First-principles data

Task: estimate the PBEsol result for MnFeRu6 (space group Cmcm, orthorhombic).
Answer: net magnetic moment μ 0.00 μB/atom

Task: estimate the PBE result for Zr2CoH5 (space group I4cm, tetragonal).
Answer: net magnetic moment μ 0.08 μB/atom

Task: estimate the PBE result for CaNi2Rh (space group R-3m, rhombohedral).
Answer: net magnetic moment μ 0.00 μB/atom

Q: What does r²SCAN+rVV10 give for Cu2HgC4N4 (space group Pmmm, orthorhombic)?
A: The net magnetic moment μ is 0.00 μB/atom.